PBE0-D3(BJ)//ωB97X-D3(BJ) predicts that gaseous Sn(OH)2 (name: dihydroxotin) (remark: not checked against measurements) has an ionisation energy (vertical) of 9.73 eV, an ionization energy (adiabatic) of 9.33 eV, an electron affinity at the fixed neutral geometry of 0.35 eV, an adiabatic electron affinity of 0.57 eV and an anion vertical detachment energy of 0.87 eV.
CCSD(T)//ωB97X-D3(BJ) gives gaseous Mg(vinyl)Cl (name: chloro(vinyl)magnesium) (remark: not checked against measurements) an ionisation energy (vertical) of 9.95 eV, an ionization energy (adiabatic) of 9.07 eV, an adiabatic electron affinity of 0.64 eV and an anion vertical detachment energy of 1.31 eV.
B2GP-PLYP-D3(BJ)//ωB97X-D3(BJ) predicts that gaseous IrOF4 (name: tetrafluorooxoiridium) (remark: not checked against measurements) has an ionisation energy (vertical) of 11.28 eV, an ionization energy (adiabatic) of 11.08 eV, an electron affinity at the fixed neutral geometry of 3.66 eV, an adiabatic electron affinity of 4.46 eV and an anion vertical detachment energy of 5.15 eV.
r2SCAN-D4//ωB97X-D3(BJ) gives gaseous TiCp(NMe2)3 (name: (cyclopentadienyl)tris(dimethylamido)titanium) (remark: not checked against measurements) an ionisation energy (vertical) of 6.57 eV, an ionization energy (adiabatic) of 6.30 eV, an adiabatic electron affinity of 0.41 eV and an anion vertical detachment energy of 0.71 eV.
CCSD(T)//ωB97X-D3(BJ) predicts that gaseous TeO2F (name: fluorodioxotellurium) (remark: not checked against measurements) has an ionisation energy (vertical) of 11.28 eV, a first adiabatic ionization energy (cation relaxes to a rearranged structure) of 9.89 eV, an electron affinity at the fixed neutral geometry of 4.12 eV and an anion vertical detachment energy of 4.53 eV.
r2SCAN-D4//ωB97X-D3(BJ) gives gaseous Ga(acac)3 (name: tris(acetylacetonato)gallium) (remark: not checked against measurements) an ionisation energy (vertical) of 7.45 eV, an ionization energy (adiabatic) of 7.45 eV, an adiabatic electron affinity of 0.29 eV and an anion vertical detachment energy of 0.70 eV.
ωB97M-V//ωB97X-D3(BJ) predicts that gaseous AsO2F (name: fluorodioxoarsenic) (remark: not checked against measurements) has an ionisation energy (vertical) of 12.77 eV, an ionization energy (adiabatic) of 12.24 eV, an electron affinity at the fixed neutral geometry of 1.37 eV and an adiabatic electron affinity of 2.99 eV.
ωB97M-V//ωB97X-D3(BJ) predicts that gaseous MoMeCl5 (name: pentachloro(methyl)molybdenum) (remark: not checked against measurements) has an ionisation energy (vertical) of 9.96 eV, a first adiabatic ionization energy (cation relaxes to a rearranged structure) of 6.66 eV and an electron affinity at the fixed neutral geometry of 4.18 eV.
B2GP-PLYP-D3(BJ)//ωB97X-D3(BJ) gives gaseous WCl2Br2 (name: dibromodichlorotungsten) (remark: not checked against measurements) an ionisation energy (vertical) of 7.92 eV, an ionization energy (adiabatic) of 7.77 eV, an electron affinity at the fixed neutral geometry of 1.56 eV, an adiabatic electron affinity of 2.14 eV and an anion vertical detachment energy of 2.70 eV.
r2SCAN-D4//ωB97X-D3(BJ) gives gaseous ZnCl(OPh) (name: chloro(phenoxo)zinc) (remark: not checked against measurements) an ionisation energy (vertical) of 8.14 eV, an ionization energy (adiabatic) of 7.92 eV, an electron affinity at the fixed neutral geometry of 0.29 eV, an adiabatic electron affinity of 1.30 eV and an anion vertical detachment energy of 2.77 eV.
B2GP-PLYP-D3(BJ)//ωB97X-D3(BJ) gives gaseous PtF4 (name: platinum tetrafluoride) (remark: not checked against measurements) an ionisation energy (vertical) of 12.48 eV, an ionization energy (adiabatic) of 12.41 eV, an electron affinity at the fixed neutral geometry of 4.98 eV, an adiabatic electron affinity of 5.26 eV and an anion vertical detachment energy of 5.54 eV.
CCSD(T)//ωB97X-D3(BJ) gives gaseous BMe3(PH3) (name: trimethyl(phosphine)boron) (remark: not checked against measurements) an ionisation energy (vertical) of 10.01 eV and an ionization energy (adiabatic) of 8.77 eV.
PBE0-D3(BJ)//ωB97X-D3(BJ) predicts that gaseous PtMe2(cod) (name: (1,5-cyclooctadiene)dimethylplatinum) (remark: not checked against measurements) has an ionisation energy (vertical) of 7.72 eV and an ionization energy (adiabatic) of 7.51 eV.
ωB97M-V//ωB97X-D3(BJ) gives gaseous CuHF (name: fluorohydridocopper) (remark: not checked against measurements) an ionisation energy (vertical) of 12.13 eV, a first adiabatic ionization energy (cation relaxes to a rearranged structure) of 7.10 eV, an electron affinity at the fixed neutral geometry of 2.90 eV, an adiabatic electron affinity of 2.96 eV and an anion vertical detachment energy of 3.06 eV.
r2SCAN-D4//ωB97X-D3(BJ) gives gaseous SiMe3(NiPr2) (name: (diisopropylamino)trimethylsilane) (remark: not checked against measurements) an ionisation energy (vertical) of 7.31 eV and an ionization energy (adiabatic) of 6.95 eV.
PBE0-D3(BJ)//ωB97X-D3(BJ) gives gaseous MoCl4(NH2) (name: amidotetrachloromolybdenum) (remark: not checked against measurements) an ionisation energy (vertical) of 9.09 eV, an ionization energy (adiabatic) of 8.94 eV, an electron affinity at the fixed neutral geometry of 3.35 eV, an adiabatic electron affinity of 3.64 eV and an anion vertical detachment energy of 3.84 eV.
PBE0-D3(BJ)//ωB97X-D3(BJ) gives gaseous LaCl3(NHMe2) (name: trichloro(dimethylamine)lanthanum) (remark: not checked against measurements) an ionisation energy (vertical) of 10.06 eV, an ionization energy (adiabatic, cation in loosely held pieces) of 8.65 eV, an electron affinity at the fixed neutral geometry of 0.24 eV, an adiabatic electron affinity of 0.63 eV and an anion vertical detachment energy of 1.24 eV.
ωB97M-V//ωB97X-D3(BJ) predicts that gaseous InHBr2 (name: dibromohydridoindium) (remark: not checked against measurements) has an ionisation energy (vertical) of 10.48 eV, an ionization energy (adiabatic) of 9.85 eV, an electron affinity at the fixed neutral geometry of 0.46 eV, an adiabatic electron affinity of 1.76 eV and an anion vertical detachment energy of 2.76 eV.
PBE0-D3(BJ)//ωB97X-D3(BJ) predicts that gaseous IrH2F2 (name: difluorodihydridoiridium) (remark: not checked against measurements) has an ionisation energy (vertical) of 10.15 eV, a first adiabatic ionization energy (cation relaxes to a rearranged structure) of 9.54 eV, an electron affinity at the fixed neutral geometry of 1.77 eV, an adiabatic electron affinity of 2.21 eV and an anion vertical detachment energy of 2.60 eV.
ωB97M-V//ωB97X-D3(BJ) predicts that gaseous BiCl3 (name: bismuth trichloride) (remark: not checked against measurements) has an ionisation energy (vertical) of 10.86 eV, an ionization energy (adiabatic) of 10.52 eV, an electron affinity at the fixed neutral geometry of 1.41 eV, an adiabatic electron affinity of 2.35 eV and an anion vertical detachment energy of 3.97 eV.
CCSD(T)//ωB97X-D3(BJ) gives gaseous AsMe2 (name: dimethylarsenic) (remark: not checked against measurements) an ionisation energy (vertical) of 7.97 eV, an electron affinity at the fixed neutral geometry of 0.60 eV, an adiabatic electron affinity of 0.71 eV and an anion vertical detachment energy of 0.70 eV.
PBE0-D3(BJ)//ωB97X-D3(BJ) gives gaseous RuMeF (name: fluoro(methyl)ruthenium) (remark: not checked against measurements) an ionisation energy (vertical) of 9.29 eV, an ionization energy (adiabatic) of 8.39 eV and an electron affinity at the fixed neutral geometry of 1.54 eV.
PBE0-D3(BJ)//ωB97X-D3(BJ) gives gaseous InMe2(NHMe) (name: dimethyl(methylamido)indium) (remark: not checked against measurements) an ionisation energy (vertical) of 7.83 eV, an ionization energy (adiabatic) of 7.22 eV, an adiabatic electron affinity of 0.23 eV and an anion vertical detachment energy of 0.95 eV.
PBE0-D3(BJ)//ωB97X-D3(BJ) gives gaseous ZnMe2(thf) (name: dimethyl(tetrahydrofuran)zinc) (remark: not checked against measurements) an ionisation energy (vertical) of 8.55 eV and an ionization energy (adiabatic) of 7.52 eV.